{"compound": "BaSrMgTeO6", "space_group": "Cm", "method": "DFT-PBEsol", "remark": "doubtful", "hole mass (harmonic mean over directions) [m_e]": 1.232}
{"compound": "SrCaAl2Si2O8F2", "space_group": "C2", "system": "-2.25% biaxial strain in the (010) plane", "method": "GW (G0W0@r²SCAN)", "theoretical band gap [eV]": 8.41}
{"compound": "tetragonal ordered BeMg0.5Cd0.5Se2", "space_group": "#82", "method": "DFT-HSE06", "energy of formation [eV per atom]": -0.98}
{"compound": "orthorhombic ordered GaP0.5As0.25Sb0.25", "space_group": "#25", "method": "GFN1-xTB (tight binding)", "elastic Debye temperature [K]": 300.3}
{"compound": "tetragonal MoRu2Si", "space_group": "#123", "method": "DFT-r2SCAN", "lattice constant a [Å]": 2.861, "lattice constant c [Å]": 6.554, "density [g/cm³]": 10.09, "mean distance to the nearest neighbour [Å]": 2.544, "mean distance from Ru to its 13 nearest neighbours [Å]": 2.706}
{"compound": "rhombohedral InSb3Se4Te2", "space_group": "#160", "method": "rVV10", "energy of formation [eV per atom]": -0.23}
{"compound": "ZrCo2P2", "space_group": "P-3m1", "system": "at 1.5 GPa", "method": "MACE-MPA-0 (machine-learned potential)", "remark": "without LO-TO splitting", "top optical phonon [cm⁻¹]": 381}
{"compound": "LaRh2Si2N", "space_group": "I4/mmm", "system": "+4.5% biaxial strain in the (100) plane", "method": "DFT-HSE06", "lowest optical phonon at the zone centre (negative if imaginary) [cm⁻¹]": 90.66}
{"compound": "Ti2W5", "space_group": "R-3m", "method": "EAM (force field)", "remark": "without LO-TO splitting", "top optical phonon [cm⁻¹]": 298}
{"compound": "TaRhCo", "space_group": "P63/mmc", "system": "+1.5% biaxial strain in the (0001) plane", "method": "DFT-r2SCAN", "lattice constant a [Å]": 4.293, "lattice constant c [Å]": 5.236, "density [g/cm³]": 13.62, "mean distance to the nearest neighbour [Å]": 2.525, "shortest distance from Rh to its first shell of neighbours [Å]": 2.618, "longest distance from Rh to its first shell of neighbours [Å]": 2.803}
{"compound": "cubic Cu3AsS4", "space_group": "#215", "observed": "Cu3AsS4 (phase not stated): formation enthalpy -172.2 kJ/mol, or -0.2231 eV/atom (298 K, EMF)", "method": "DFT-PBEsol", "energy of formation [eV per atom]": -0.24}
{"compound": "tetragonal HfPdGe2", "space_group": "#123", "method": "rev-vdW-DF2", "volume [Å³ per atom]": 16.8}